r2SCAN + one-dimensional multiphonon theory with HSE06 coupling gives the Ti-Be pair (Ti_Si–Be_Si) in 4H-SiC (hk configuration on Si sites, total magnetic moment 1 μ_B for q = -1 and 0 μ_B for q = -2) (remark: such values missed their lab check badly, and real capture can be far faster) a direct multiphonon capture cross-section at 300 K (electron capture at charge -1) of 5.9e-22 cm².
r2SCAN + one-dimensional multiphonon theory with HSE06 coupling predicts that Fe on Ga's site next to a vacancy of N in wurtzite GaN [P63mc] (net spin 4 μB at charge +2 and 5 μB at charge +1) (remark: such values missed their lab check badly, and real capture can be far faster) has a direct multiphonon capture cross-section at 300 K (hole capture at charge +1) of 1.9e-20 cm².